Q: What does RPBE on r2SCAN+rVV10 geometries give for one Li atom on free-standing graphene with a single C vacancy, at 6% biaxial tension (remark: not checked against measurements; leaving the opening costs more)?
A: The cross-layer diffusion barrier starting at the landing site is 1.23 eV.

Task: estimate the rev-vdW-DF2 on r2SCAN+rVV10 geometries result for one Re atom on free-standing pristine monolayer 1T-HfS2 (remark: not checked against measurements).
Answer: cross-layer diffusion barrier starting at the landing site 1.68 eV

Q: What does HSE06+rVV10 on r2SCAN+rVV10 geometries give for a lone Ni atom on free-standing graphene with a single C vacancy, strained by +4% biaxially (remark: not checked against measurements; leaving the opening costs more)?
A: The cross-layer diffusion barrier starting at the landing site is 1.15 eV.

Q: What does HSE06+rVV10 on r2SCAN+rVV10 geometries give for a single Mo atom on unsupported pristine monolayer hexagonal BN at 6% equibiaxial tensile strain (remark: not checked against measurements; assumes that the spin changes freely)?
A: The cross-layer diffusion barrier starting at the landing site is 3.46 eV.

Q: What does r2SCAN+rVV10 give for lone In adatom on a suspended 1T-PtSe₂ sheet, one layer thick, with a single Pt vacancy (remark: not checked against measurements; may not be converged; a trap on the path costs more to leave; from below, a trap on the path costs more to leave; leaving the opening costs more)?
A: The through-layer migration barrier for an atom landing on the upper face, relative to its landing site is 0.36 eV and the crossing barrier from the lower face to the upper face, with the landed adatom as initial state is 1.02 eV.

Q: What does HSE06+rVV10 on r2SCAN+rVV10 geometries give for one Pb atom on free-standing pristine monolayer 1H-WSe2 (remark: not checked against measurements; assumes that the spin changes freely)?
A: The cross-layer diffusion barrier starting at the landing site is 6.09 eV.

Q: What does HSE06+rVV10 on r2SCAN+rVV10 geometries give for a single Na atom on unsupported pristine monolayer hexagonal BN at 2% equibiaxial tensile strain (remark: not checked against measurements)?
A: The cross-layer diffusion barrier starting at the landing site is 9.47 eV.

Task: estimate the RPBE on r2SCAN+rVV10 geometries result for one Cr atom on suspended single-layer 1H-WS₂ with two vertically aligned S vacancies, one per face (remark: not checked against measurements; assumes that the spin changes freely).
Answer: cross-layer diffusion barrier starting at the landing site 3.40 eV

Task: estimate the RPBE on r2SCAN+rVV10 geometries result for one Au atom on free-standing monolayer h-BN with a 21.8° tilt boundary of pentagons and heptagons, with B-B bonds (remark: not checked against measurements; from below, a trap on the path costs more to leave).
Answer: through-layer migration barrier for an atom landing on the upper face, relative to its landing site 4.56 eV and crossing barrier from the lower face to the upper face, with the landed adatom as initial state 3.75 eV

Task: estimate the RPBE on r2SCAN+rVV10 geometries result for single Ag atom on freestanding pristine monolayer 1H-MoSe₂ (remark: not checked against measurements).
Answer: cross-layer diffusion barrier starting at the landing site 4.73 eV

Task: estimate the r2SCAN+rVV10 result for one Al atom on suspended single-layer 1H-MoTe₂ with two vertically aligned Te vacancies, one per face (remark: not checked against measurements; may not be converged; a trap on the path costs more to leave; leaving the opening costs more).
Answer: cross-layer diffusion barrier starting at the landing site 0.22 eV

Q: What does RPBE on r2SCAN+rVV10 geometries give for single vanadium atom on free-standing graphene with a divacancy whose 4 rim carbons each carry one H (remark: not checked against measurements; assumes that the spin changes freely; leaving the opening costs more)?
A: The cross-layer diffusion barrier starting at the landing site is 0.92 eV.

Q: What does HSE06+rVV10 on r2SCAN+rVV10 geometries give for Ag single atom on pristine 1T-phase TiS₂ monolayer, free-standing (remark: not checked against measurements)?
A: The cross-layer diffusion barrier starting at the landing site is 2.85 eV.

Q: What does RPBE on r2SCAN+rVV10 geometries give for one vanadium atom on an unsupported 1H-MoS₂ monolayer with two neighbouring sulfur vacancies on the upper side (remark: not checked against measurements; from below, a trap on the path costs more to leave)?
A: The through-layer migration barrier for an atom landing on the upper face, relative to its landing site is 2.61 eV and the crossing barrier from the lower face to the upper face, with the landed adatom as initial state is 0.98 eV.

Q: What does HSE06+rVV10 on r2SCAN+rVV10 geometries give for single Cs atom on suspended graphene with a one-ring pore (six C atoms removed) and O substituted at its 6 rim sites (remark: not checked against measurements; leaving the opening costs more)?
A: The cross-layer diffusion barrier starting at the landing site is 0.25 eV.

Task: estimate the RPBE on r2SCAN+rVV10 geometries result for Sn single atom on freestanding 1H-MoS₂ (monolayer) with a 21.8° tilt grain boundary of 5-7 dislocation cores and S-S bonds (remark: not checked against measurements; the top is a crossing of two electronic states; assumes that the spin changes freely).
Answer: cross-layer diffusion barrier starting at the landing site 1.97 eV

Q: What does r2SCAN+rVV10 on rev-vdW-DF2 geometries give for single In atom on free-standing monolayer 1H-TaS₂ with a single Ta vacancy (remark: not checked against measurements; a trap on the path costs more to leave; the highest hop lies on one face, not in the crossing; noisy, as this method makes the sheet falsely magnetic)?
A: The cross-layer diffusion barrier starting at the landing site is 0.13 eV.

Q: What does rev-vdW-DF2 on r2SCAN+rVV10 geometries give for a single Zn adatom on free-standing monolayer h-BN with an H-terminated six-atom ring vacancy (6 rim atoms, one H each) (remark: not checked against measurements)?
A: The cross-layer diffusion barrier starting at the landing site is 1.50 eV.

Q: What does rev-vdW-DF2 on r2SCAN+rVV10 geometries give for W adatom on a free-standing InSe monolayer containing a single top-layer Se vacancy (remark: not checked against measurements; may not be converged; a trap on the path costs more to leave; from below, a trap on the path costs more to leave; the highest hop lies on one face, not in the crossing; assumes that the spin changes freely; leaving the opening costs more)?
A: The through-layer migration barrier for an atom landing on the upper face, relative to its landing site is 0.40 eV and the crossing barrier from the lower face to the upper face, with the landed adatom as initial state is 0.23 eV.

Task: estimate the r2SCAN+rVV10 result for Zn single atom on pristine 1T-phase PtSe₂ monolayer, free-standing (remark: not checked against measurements; a trap on the path costs more to leave).
Answer: cross-layer diffusion barrier starting at the landing site 1.45 eV

Q: What does HSE06+rVV10 on r2SCAN+rVV10 geometries give for one Au atom on free-standing pristine graphene (remark: not checked against measurements)?
A: The cross-layer diffusion barrier starting at the landing site is 11.15 eV.

Task: estimate the HSE06+rVV10 on r2SCAN+rVV10 geometries result for one Co atom on free-standing monolayer 1T-PtSe2 with one Pt vacancy (remark: not checked against measurements; may not be converged; a trap on the path costs more to leave; from below, a trap on the path costs more to leave).
Answer: through-layer migration barrier for an atom landing on the upper face, relative to its landing site 0.03 eV and crossing barrier from the lower face to the upper face, with the landed adatom as initial state 2.53 eV

Task: estimate the r2SCAN+rVV10 result for one Au atom on free-standing pristine monolayer 1T-SnS2 (remark: not checked against measurements).
Answer: cross-layer diffusion barrier starting at the landing site 2.37 eV

Task: estimate the rev-vdW-DF2 on r2SCAN+rVV10 geometries result for one Ni atom on free-standing monolayer 1T-HfS2 with one S vacancy in the upper face (remark: not checked against measurements).
Answer: through-layer migration barrier for an atom landing on the upper face, relative to its landing site 1.54 eV and crossing barrier from the lower face to the upper face, with the landed adatom as initial state 1.53 eV

Q: What does r2SCAN+rVV10 give for lone Li adatom on a suspended 1T-PtSe₂ sheet, one layer thick, with a single Pt vacancy (remark: not checked against measurements; a trap on the path costs more to leave)?
A: The through-layer migration barrier for an atom landing on the upper face, relative to its landing site is 0.54 eV and the crossing barrier from the lower face to the upper face, with the landed adatom as initial state is 0.88 eV.

Q: What does RPBE on r2SCAN+rVV10 geometries give for Na adatom on free-standing 1L 1H-WSe₂ with one top-face Se atom exchanged for O (remark: not checked against measurements)?
A: The through-layer migration barrier for an atom landing on the upper face, relative to its landing site is 5.66 eV and the crossing barrier from the lower face to the upper face, with the landed adatom as initial state is 5.25 eV.

Q: What does RPBE on r2SCAN+rVV10 geometries give for a single Mn atom on freestanding graphene containing a 21.8° tilt grain boundary composed of 5-7 rings (remark: not checked against measurements; assumes that the spin changes freely)?
A: The cross-layer diffusion barrier starting at the landing site is 4.39 eV.

Task: estimate the rev-vdW-DF2 on r2SCAN+rVV10 geometries result for one Cu atom on suspended single-layer 1T-TiS₂ with a closest-spaced pair of V_S, one per face (remark: not checked against measurements; the empty opening is metastable; a trap on the path costs more to leave; assumes that the spin changes freely).
Answer: cross-layer diffusion barrier starting at the landing site 0.63 eV

Q: What does HSE06+rVV10 on r2SCAN+rVV10 geometries give for one Li atom on free-standing monolayer 1H-WS2 with one S vacancy in the upper face (remark: not checked against measurements; the path crosses beside the opening)?
A: The through-layer migration barrier for an atom landing on the upper face, relative to its landing site is 5.34 eV and the crossing barrier from the lower face to the upper face, with the landed adatom as initial state is 5.12 eV.

Q: What does rev-vdW-DF2 on r2SCAN+rVV10 geometries give for one Mo atom on free-standing graphene with a four-atom hole (one C and its three neighbours) whose 6 rim atoms each carry one H (remark: not checked against measurements; may not be converged; leaving the opening costs more)?
A: The cross-layer diffusion barrier starting at the landing site is 0.31 eV.

Task: estimate the r2SCAN+rVV10 result for h-BN monolayer, free-standing, with a 21.8° tilt grain boundary of 5- and 7-membered rings with like-atom B-B bonds, and one W atom (remark: not checked against measurements; assumes that the spin changes freely).
Answer: through-layer migration barrier for an atom landing on the upper face, relative to its landing site 1.65 eV and crossing barrier from the lower face to the upper face, with the landed adatom as initial state 1.46 eV

Task: estimate the RPBE on r2SCAN+rVV10 geometries result for single Mo atom on freestanding pristine monolayer 1H-WS₂ (remark: not checked against measurements; assumes that the spin changes freely).
Answer: cross-layer diffusion barrier starting at the landing site 3.23 eV